CaO4Se (I41/a, No. 88) (T = 300 K) was studied in r²SCAN, where its κ_L along a equals 4.6 W/mK, its κ_ph ∥ b equals 4.6 W/mK and its lattice thermal conductivity κ_l in the c direction equals 3.4 W/mK. As4MgSn2Zn (I-4, No. 82) (T = 600 K) was studied in r2SCAN+rVV10, where its κ_L along a equals 5.4 W/mK, its κ_ph ∥ b equals 5.4 W/mK and its lattice thermal conductivity κ_l in the c direction equals 5.6 W/mK. Within r²SCAN, Gd3AuO6 (P-1) (at 600 K) is found to have a κ_L of 3.2 W/mK, an isotopically pure lattice thermal conductivity of 3.2 W/mK, a lattice thermal conductivity of a polycrystal with 100 nm grains of 2.2 W/mK, a phonon thermal diffusivity of 1.2 mm²/s, an isochoric heat capacity per unit volume of 2.78 MJ/(m³ K) and a heat-capacity-weighted anharmonic linewidth (% of frequency) of 7.3. Within r²SCAN, Ca2Hf3S8 (C2/m, No. 12) (T = 300 K) is found to have a κ_L of 3.7 W/mK, an isotopically pure lattice thermal conductivity of 3.7 W/mK, a lattice thermal conductivity of a polycrystal with 100 nm grains of 2.1 W/mK, a phonon thermal diffusivity of 2.3 mm²/s, an isochoric heat capacity per unit volume of 1.57 MJ/(m³ K) and a heat-capacity-weighted anharmonic linewidth (% of frequency) of 2.2. Within r2SCAN+U, F6NiSi (R-3, No. 148) (T = 300 K) is found to have a κ_L along a of 8.4 W/mK, a κ_ph ∥ b of 8.4 W/mK and a lattice thermal conductivity κ_l in the c direction of 11 W/mK. As4CdSn2Zn (I-4, No. 82) (T = 600 K) was studied in r2SCAN+rVV10, where its κ_L along a equals 4.5 W/mK, its κ_ph ∥ b equals 4.5 W/mK and its lattice thermal conductivity κ_l in the c direction equals 4.5 W/mK. double perovskite CaO6Sr2Te (T = 300 K) was studied in r²SCAN, where its κ_L equals 2.7 W/mK, its isotopically pure lattice thermal conductivity equals 2.7 W/mK, its lattice thermal conductivity of a polycrystal with 100 nm grains equals 2.0 W/mK, its phonon thermal diffusivity equals 1.1 mm²/s, its isochoric heat capacity per unit volume equals 2.35 MJ/(m³ K) and its heat-capacity-weighted anharmonic linewidth (% of frequency) equals 2.5. LaO2Rb (R-3m, No. 166) (T = 600 K) was studied in r²SCAN, where its κ_L equals 2.1 W/mK, its isotopically pure lattice thermal conductivity equals 2.1 W/mK, its lattice thermal conductivity of a polycrystal with 100 nm grains equals 1.9 W/mK, its phonon thermal diffusivity equals 1.0 mm²/s, its isochoric heat capacity per unit volume equals 2.04 MJ/(m³ K) and its heat-capacity-weighted anharmonic linewidth (% of frequency) equals 7.5. Within r2SCAN+U, CuNi9O10 (P-1) (at 300 K) is found to have a κ_L along a of 13 W/mK, a κ_ph ∥ b of 13 W/mK and a lattice thermal conductivity κ_l in the c direction of 11 W/mK. Within r²SCAN, GaO4PdZn (C2/m, No. 12) (T = 600 K) is found to have a κ_L along a of 4.6 W/mK, a κ_ph ∥ b of 4.2 W/mK and a lattice thermal conductivity κ_l in the c direction of 4.2 W/mK. Within r²SCAN, monoclinic Ga2Se3 (T = 600 K) is found to have a κ_L of 2.5 W/mK, an isotopically pure lattice thermal conductivity of 2.5 W/mK, a lattice thermal conductivity of a polycrystal with 100 nm grains of 1.7 W/mK, a phonon thermal diffusivity of 1.5 mm²/s, an isochoric heat capacity per unit volume of 1.62 MJ/(m³ K) and a heat-capacity-weighted anharmonic linewidth (% of frequency) of 2.5. FRhSe (P3m1, No. 156) (T = 300 K) was studied in r2SCAN+rVV10, where its κ_L equals 19 W/mK, its isotopically pure lattice thermal conductivity equals 19 W/mK, its lattice thermal conductivity of a polycrystal with 100 nm grains equals 12 W/mK, its phonon thermal diffusivity equals 8.0 mm²/s, its isochoric heat capacity per unit volume equals 2.34 MJ/(m³ K) and its heat-capacity-weighted anharmonic linewidth (% of frequency) equals 1.1. AuNa2Sb (Cmcm, No. 63) (T = 300 K) was studied in r2SCAN+rVV10, where its κ_L along a equals 0.88 W/mK, its κ_ph ∥ b equals 0.75 W/mK and its lattice thermal conductivity κ_l in the c direction equals 1.1 W/mK. BeN4P2 (R-3, No. 148) (T = 600 K) was studied in r²SCAN, where its κ_L along a equals 28 W/mK, its κ_ph ∥ b equals 28 W/mK and its lattice thermal conductivity κ_l in the c direction equals 44 W/mK. HfO2 (Pbca) (at 600 K) was studied in r²SCAN, where its κ_L along a equals 5.9 W/mK, its κ_ph ∥ b equals 5.4 W/mK and its lattice thermal conductivity κ_l in the c direction equals 4.8 W/mK. Within r²SCAN, Cr2NiSe4 (C2/m, No. 12) (T = 600 K) is found to have a κ_L of 2.2 W/mK, an isotopically pure lattice thermal conductivity of 2.2 W/mK, a lattice thermal conductivity of a polycrystal with 100 nm grains of 1.9 W/mK, a phonon thermal diffusivity of 1.0 mm²/s, an isochoric heat capacity per unit volume of 2.17 MJ/(m³ K) and a heat-capacity-weighted anharmonic linewidth (% of frequency) of 3.2.